We ran DD-PBE0 on HSE06 geometries on a complex of an As substitutional on N and a Ca substitutional on Ga in GaN (charge +2, spin 1/2, about C1 symmetry, nucleus: Ga with 3 N at 1.91 to 1.93 Å and 1 As at 2.36 Å, 2.36 Å from the atom with the most spin) (remark: the isotropic part lacks core polarization) and found that its ⁶⁹Ga isotropic hyperfine coupling is -10.2 MHz and its b(⁶⁹Ga) (axial hf term, A∥ = a + 2b) is 11.7 MHz.